DFT results

PdPS (palladium phosphide sulfide) [Pbcn, #60], 2D form, 2-layer
functional: rVV10
IP: 5.8 eV

ZrSnS4 [Pmn21], sheet, 1 layer
functional: r2SCAN+SOC
IP: 6.9 eV

β-B2O3 [Cmc21], (010) surface, 4.6 Å film
functional: HISS
IP: 9.8 eV

Cd1 Cu2 Ge1 S1 Se3(010) surface [Cm, #8], 8.0 Å slab
functional: AM05
IP: 5.2 eV

AlSnO3 [P-31m], (10-10) surface, 8.6 Å film
functional: HSE06
IP: 8.0 eV

Ba1 Sb2 Zn2(010) surface [Pnma, #62], 4.5 Å slab
functional: LDA
IP: 4.1 eV

Al4 As1 In1 Sb4(11-20) surface [R3m, #160], 6.5 Å slab
functional: HISS
IP: 5.6 eV

scheelite zirconium germanate(101) surface, 4.4 Å slab
functional: HSE06
IP: 8.1 eV